Calculated properties

Crystal	System	Theory	Remark	BE(C 1s) relative to E_vac of the surface prior to adsorption (single-line experimental calibration) [eV]
α-cristobalite SiO2(101) with 4.9 Q³ silanols/nm²	C atom (in C9H17HfN2; bonded to H, 2 C and Hf; one of 5 alike) of the adsorbed product of the step O-H* + HfCp(NMe2)3 → O-Hf(C5H5)(NMe2)2* + HNMe2, surface coverage 0.61 nm⁻²	r2SCAN ΔSCF on r2SCAN+rVV10 geometries	its lab check passed, but had no case like this; the product may have lower forms	290.25